DFT results

According to WC, Sr2CuO2F2 (I4/mmm) has a N(E) within ~0.2 eV of EF of 0.103 states/eV per atom.
At the r2SCAN level, Sr2CdO3 (I4/mmm) (remark: without LO-TO splitting) shows a top zone-centre optical mode of 486 1/cm.
In experiments on unstrained CaF2 (cubic, Fm-3m), the density is 3.18 g/cm³ (293 K). At the r2SCAN level, fluorite calcium fluoride (+0.75% [110] uniaxial strain) shows a volumetric mass density of 3.213 g/cm3, a ⟨dNN⟩ of 2.351 Å, a smallest first-neighbour distance of calcium of 2.351 Å, a maximum distance from Ca to its first-shell neighbors of 2.364 Å and a mean lateral strain ε_lat of -0.228 %.
According to HISS, SrTiSi2O7 (Cmcm) (+1.5% uniaxial strain along [001], other dimensions held) has a calculated minimum direct energy gap of 6.906 eV, a strain energy Es of 2.600 meV atom⁻¹ and a uniaxial stress σ (positive in tension) of 4.466 GPa.
According to BEEF-vdW, BaAlAgGe2 (I-4m2) has a formation enthalpy of -0.3 eV atom⁻¹.
According to PBEsol, Cs3Rb3Au4I2 (C2/m) (remark: doubtful) has a hole effective mass mh* harmonically averaged over directions of 1.566 m0.
In experiments on unstrained ZnSnP2 (I-42d), the band gap is 1.66 eV. At the HSE06 level, chalcopyrite ZnSnP2 (I-42d) (+2.4% biaxial strain in the (100) plane) shows a calculated bandgap of 1.4 eV.
At the HSE06 level, LaPdSi (I41md) shows a bulk elastic modulus of 99 GPa.
At the r2SCAN level, PtSnS (Pca21) shows a volume per atom of 19 Å3/atom.
At the LDA level, Hg3ZnSeSTe2 (Amm2) shows a bulk elastic modulus of 55 GPa.
At the PBEsol level, ZrIr2Zn (P4/mmm) (-1.5% biaxial strain parallel to (110)) (remark: without LO-TO splitting) shows a top zone-centre optical mode of 239 1/cm.
At the r2SCAN+SOC level, Cs5AgCl4 (I4/mmm) (+1.6% uniaxial strain along [001], other dimensions held) shows a calculated minimum direct energy gap of 1.685 eV.
According to LDA, LaCu2Al3 (P6/mmm) has a volume per atom of 17 Å3/atom.
At the r2SCAN level, Na2AuCoO4 (Cm) shows a formation enthalpy of -1.2 eV atom⁻¹.
At the r2SCAN+D3(BJ) level, WMo2S5Te (P3m1) (+1% biaxial strain parallel to (0001), zero out-of-plane strain) shows a frequency of the lowest Γ-point optical mode (negative values denote imaginary frequencies) of 21.85 1/cm.
At the r2SCAN level, CdBeSSe (Pmn21) (+0.8% biaxial strain parallel to (001)) (remark: without LO-TO splitting) shows a top zone-centre optical mode of 556 1/cm.